Simulation summary

Calculations on B3AsO6 [R3, no. 146] with derived from diffusion Monte Carlo on cohesion (with LDA's fixed nodes) and from the RPA on formation and cohesion (on r2SCAN's orbitals) yield a RPA underestimate of E_coh of 0.32 eV atom⁻¹.

With derived from diffusion Monte Carlo on cohesion (with LDA's fixed nodes) and from the RPA on formation and cohesion (on r2SCAN's orbitals), we obtain for AlSi5B23 [P1, no. 1] a RPA underestimate of E_coh of 0.38 eV atom⁻¹.

With derived from diffusion Monte Carlo on cohesion (with LDA's fixed nodes) and from the RPA on formation and cohesion (on r2SCAN's orbitals), we obtain for SrO [Pm-3m] a RPA underestimate of E_coh of 0.15 eV atom⁻¹.

Calculations on Ca2C3 [C2/m, no. 12] with derived from diffusion Monte Carlo on cohesion (with LDA's fixed nodes) and from the RPA on formation and cohesion (on r2SCAN's orbitals) yield a RPA underestimate of E_coh of 0.35 eV atom⁻¹.

With derived from diffusion Monte Carlo on cohesion (with LDA's fixed nodes) and from the RPA on formation and cohesion (on r2SCAN's orbitals), we obtain for B3N3I2 [Cm, no. 8] a RPA underestimate of E_coh of 0.29 eV atom⁻¹.

Calculations on B6O [R-3m] with derived from diffusion Monte Carlo on cohesion (with LDA's fixed nodes) and from the RPA on formation and cohesion (on r2SCAN's orbitals) yield a RPA underestimate of E_coh of 0.40 eV atom⁻¹.

With derived from diffusion Monte Carlo on cohesion (with LDA's fixed nodes) and from the RPA on formation and cohesion (on r2SCAN's orbitals), we obtain for β-SrBr2 [Fm-3m] a RPA underestimate of E_coh of 0.26 eV atom⁻¹.

With derived from diffusion Monte Carlo on cohesion (with LDA's fixed nodes) and from the RPA on formation and cohesion (on r2SCAN's orbitals), we obtain for Mg3Te2Se [Cc, no. 9] a RPA underestimate of E_coh of 0.22 eV atom⁻¹.

Calculations on B3AsP2 [Imm2, no. 44] with derived from diffusion Monte Carlo on cohesion (with LDA's fixed nodes) and from the RPA on formation and cohesion (on r2SCAN's orbitals) yield a RPA underestimate of E_coh of 0.24 eV atom⁻¹.